DFT results

| crystal | system | functional | remark | log10 of the uptake selectivity for W(110) over SiO<sub>2</sub> (ratio of rates) at 250 °C | log10 of the uptake selectivity for W(110) over SiO<sub>2</sub> (ratio of rates) at 400 °C | log10 of the uptake selectivity for W(110) over SiO<sub>2</sub> (ratio of rates) at 550 °C |
|---|---|---|---|---|---|---|
| clean tungsten (110) versus OH-terminated amorphous SiO<sub>2</sub> (4.1 OH/nm²) | initial uptake of WCl5 after the inhibitor aniline (100 Pa; a layer with a one-molecule gap in each cell wherever it stays), under 10 Pa of precursor | transition-state theory on optB88-vdW//r2SCAN+rVV10 (no better than guessing on published processes) | r2SCAN+rVV10 missed its lab check on sticking probabilities; first steps on ideal surfaces, not a film's selectivity; one patch of a glass that a learned potential made; the slab has a lower form; this approach missed its lab check on selectivity; uptake on W(110) may be too high | 0.1 | 0.7 | 1.2 |